LDA gives monoclinic HfO2 (P21/c) a theoretical band-gap energy of 3.9 eV. Experiment gives HfO2 (P21/c) a band gap of 5.8 eV (monoclinic).